GGA-PBEsol predicts that FeRhPd in P4/nmm has a density of states within about 0.2 eV of the Fermi energy of 1.068 states/eV per atom, a spin polarisation near the Fermi level of 2.18 % and a largest single-site spin moment (m$_{max}$) of 2.794 μB.
HISS gives Ta5Mo2 in R-3m a density of states within about 0.2 eV of the Fermi energy of 0.701 states/eV per atom.
HSE gives the Sc$_2$Fe$_2$CSn$_2$(010) surface in C2/m (film thickness 6.7 Å) a density of states within about 0.2 eV of the Fermi energy of 0.362 states/eV per atom, a spin polarisation near the Fermi level of -24.83 % and a largest single-site spin moment (m$_{max}$) of 2.858 μB.
rMS-RPBEl gives Hf$_2$TaS$_3$Te$_3$ in Cm a density of states within about 0.2 eV of the Fermi energy of 0.401 states/eV per atom.
r²SCAN predicts that the (010) surface of La3FeAu in C2/m (3.8 Å film) has a density of states within about 0.2 eV of the Fermi energy of 0.783 states/eV per atom, a spin polarisation near the Fermi level of 0.58 % and a largest single-site spin moment (m$_{max}$) of 0.134 μB.
HSE predicts that the ScHfIr$_2$(110) surface in P4/mmm (film thickness 11.0 Å) has a density of states within about 0.2 eV of the Fermi energy of 0.562 states/eV per atom.
r2SCAN+SOC gives the (100) surface of W2B3 in Imm2 (9.1 Å film) a density of states within about 0.2 eV of the Fermi energy of 0.278 states/eV per atom.
LDA gives Y$_3$PtAl$_3$Si$_2$ in P$\bar{6}$2m a density of states within about 0.2 eV of the Fermi energy of 0.398 states/eV per atom.
r²SCAN gives the (110) surface of MgIrRhAl in F-43m (6.4 Å film) (remark: doubtful) a density of states within about 0.2 eV of the Fermi energy of 0.621 states/eV per atom.
MVS gives PdNi$_5$ in P$\bar{3}$m1 a density of states within about 0.2 eV of the Fermi energy of 1.597 states/eV per atom, a spin polarisation near the Fermi level of -81.56 % and a largest single-site spin moment (m$_{max}$) of 0.797 μB.
vdW-DF3-opt2 gives the Ba$_6$O$_5$F(010) surface in C2/m (film thickness 17.4 Å) a density of states within about 0.2 eV of the Fermi energy of 0.283 states/eV per atom.
r²SCAN gives the Ti$_3$WRu$_2$(110) surface in P4/mmm (film thickness 8.7 Å) a density of states within about 0.2 eV of the Fermi energy of 0.962 states/eV per atom.
HSE predicts that the (100) surface of TiTa2Si2 in P4/mbm (13.2 Å film) has a density of states within about 0.2 eV of the Fermi energy of 0.410 states/eV per atom.
r²SCAN predicts that the (100) surface of Ag3In in I4/mmm (6.2 Å film) has a density of states within about 0.2 eV of the Fermi energy of 0.270 states/eV per atom.
MS-PBEl gives the Nb$_2$CSb(11$\bar{2}$0) surface in R$\bar{3}$m (film thickness 6.5 Å) a density of states within about 0.2 eV of the Fermi energy of 0.798 states/eV per atom.
r2SCAN+rVV10 gives an ultrathin sheet of Hf$_2$TaSe$_6$ in R$\bar{3}$ (2-layer-thick film) a density of states within about 0.2 eV of the Fermi energy of 0.408 states/eV per atom.